orthorhombic YMnSi₂ (space group #63) by r²SCAN → elastic tensor component C11 196 GPa, elastic tensor component C12 55.9 GPa, elastic tensor component C13 88.5 GPa, elastic tensor component C22 222 GPa, elastic tensor component C23 92.5 GPa, elastic tensor component C33 196 GPa
orthorhombic NiSn (space group #55) by r²SCAN → elastic tensor component C11 238 GPa, elastic tensor component C12 85.5 GPa, elastic tensor component C13 82.3 GPa, elastic tensor component C22 183 GPa, elastic tensor component C23 99.3 GPa, elastic tensor component C33 219 GPa
tetragonal Ca₄AgZn (space group #123) by r²SCAN → elastic tensor component C11 49.1 GPa, elastic tensor component C12 15.6 GPa, elastic tensor component C13 18.8 GPa, elastic tensor component C33 40.4 GPa, elastic tensor component C44 14.6 GPa, elastic tensor component C66 12.8 GPa
orthorhombic YVS₃ (space group #62) by r²SCAN → elastic tensor component C44 31.5 GPa, elastic tensor component C55 37.6 GPa, elastic tensor component C66 63.6 GPa
monoclinic Ba₂AgAl₂ (space group #15) by r²SCAN → elastic tensor component C11 51.7 GPa, elastic tensor component C12 20.6 GPa, elastic tensor component C13 20.5 GPa, elastic tensor component C22 59.5 GPa, elastic tensor component C23 12.1 GPa, elastic tensor component C33 79.6 GPa
tetragonal La₂NiPt₄Ga₃ (space group #115) by r²SCAN → elastic tensor component C11 168 GPa, elastic tensor component C12 112 GPa, elastic tensor component C13 122 GPa, elastic tensor component C33 174 GPa, elastic tensor component C44 39.6 GPa
Sr2Zn3 (space group Immm) by r²SCAN → elastic tensor component C44 17.2 GPa, elastic tensor component C55 6.5 GPa, elastic tensor component C66 33.8 GPa
triclinic C₉H₁₀ClNO (space group #2) by r2SCAN+rVV10 → elastic tensor component C24 1.4 GPa, elastic tensor component C25 -1.2 GPa, elastic tensor component C26 -3.0 GPa, elastic tensor component C34 -4.9 GPa, elastic tensor component C35 -1.1 GPa, elastic tensor component C36 3.4 GPa
monoclinic Ba₃Si₄P₆ (space group #11) by r²SCAN → elastic tensor component C46 0.0 GPa
triclinic C₂₂H₂₆Cd₂N₈O₁₈ (space group #2) by r2SCAN+rVV10 → elastic tensor component C44 7.8 GPa, elastic tensor component C55 10.3 GPa, elastic tensor component C66 9.9 GPa, elastic tensor component C14 -0.3 GPa, elastic tensor component C15 -4.6 GPa, elastic tensor component C16 -2.5 GPa
monoclinic Li₅AlS₄ (space group #11) by r²SCAN → elastic tensor component C46 -11.5 GPa
triclinic MgV₄O₁₀ (space group #2) by r2SCAN+U → elastic tensor component C24 -1.9 GPa, elastic tensor component C25 5.1 GPa, elastic tensor component C26 -20.5 GPa, elastic tensor component C34 -3.4 GPa, elastic tensor component C35 -25.7 GPa, elastic tensor component C36 -13.8 GPa
triclinic Bi₂CuVO₇ (space group #2) by r²SCAN → elastic tensor component C45 2.1 GPa, elastic tensor component C46 12.1 GPa, elastic tensor component C56 -0.2 GPa
Ni2AuIn2 (space group P4/mbm) by r²SCAN → elastic tensor component C11 174 GPa, elastic tensor component C12 119 GPa, elastic tensor component C13 117 GPa, elastic tensor component C33 116 GPa, elastic tensor component C44 60.3 GPa, elastic tensor component C66 41.3 GPa
tetragonal VNiRh₆ (space group #139) by r²SCAN → elastic tensor component C11 411 GPa, elastic tensor component C12 203 GPa, elastic tensor component C13 204 GPa, elastic tensor component C33 393 GPa, elastic tensor component C44 173 GPa, elastic tensor component C66 182 GPa
YPd2Bi (space group Fm-3m) by r²SCAN (remark: elastically unstable) → elastic tensor component C11 99.2 GPa, elastic tensor component C12 109 GPa, elastic tensor component C44 38.4 GPa